compound  symmetry  method  calculated minimum direct band gap [eV]
HgPtS2  C2/m, no. 12  hybrid DFT (HSE06)  1.93